{"formula": "Sr2OSe", "sg": "Pmmn", "xc": "Boltzmann equation in r2SCAN", "off-diagonal share of κ_lat at 300 K with the r2SCAN meta-GGA [%]": 4.16, "highest-to-lowest directional ratio of lattice thermal conductivity κl at 300 K obtained by solving the BTE with r2SCAN force constants": 1.47, "lowest directional κL at 300 K (r2SCAN, phonon BTE) [W/(m·K)]": 3.03, "mean relative phonon linewidth at 300 K (r2SCAN) [%]": 2.1, "average κL at 300 K (BTE, r2SCAN) [W/(m·K)]": 3.70}
{"formula": "Sr2CuGaO3S", "sg": "P4/nmm", "xc": "Boltzmann equation in r2SCAN", "off-diagonal share of κ_lat at 300 K with the r2SCAN meta-GGA [%]": 12.89, "highest-to-lowest directional ratio of lattice thermal conductivity κl at 300 K obtained by solving the BTE with r2SCAN force constants": 2.46, "lowest directional κL at 300 K (r2SCAN, phonon BTE) [W/(m·K)]": 1.43, "mean relative phonon linewidth at 300 K (r2SCAN) [%]": 4.7, "average κL at 300 K (BTE, r2SCAN) [W/(m·K)]": 2.82}
{"formula": "Mg2Si2As3P", "sg": "C2", "xc": "Boltzmann equation in r2SCAN", "off-diagonal share of κ_lat at 300 K with the r2SCAN meta-GGA [%]": 0.33, "highest-to-lowest directional ratio of lattice thermal conductivity κl at 300 K obtained by solving the BTE with r2SCAN force constants": 1.08, "lowest directional κL at 300 K (r2SCAN, phonon BTE) [W/(m·K)]": 17.02, "mean relative phonon linewidth at 300 K (r2SCAN) [%]": 0.6, "average κL at 300 K (BTE, r2SCAN) [W/(m·K)]": 17.66}
{"formula": "Sr3Rh(CN)3", "sg": "P6_3/m", "xc": "Boltzmann equation in r2SCAN", "off-diagonal share of κ_lat at 300 K with the r2SCAN meta-GGA [%]": 14.07, "highest-to-lowest directional ratio of lattice thermal conductivity κl at 300 K obtained by solving the BTE with r2SCAN force constants": 1.76, "lowest directional κL at 300 K (r2SCAN, phonon BTE) [W/(m·K)]": 1.41, "mean relative phonon linewidth at 300 K (r2SCAN) [%]": 4.8, "average κL at 300 K (BTE, r2SCAN) [W/(m·K)]": 1.77}